Si at the Σ9 (114)[1-10] symmetric tilt grain boundary in fcc Cu, one solute atom per 1.08 nm²
functional: r2SCAN
remark: not checked against measurements
surface binding energy of the solute relative to a substitutional site in bulk Cu, negative for binding, at the most stable site on either fracture surface: -0.35 eV